## Rh2O3(II)-type Ga₂O₃, +2% biaxial strain in the (100) plane
r2SCAN results
longest O bond length in the first coordination shell: 2.106 angstrom
out-of-plane strain normal to (100): -1.900 %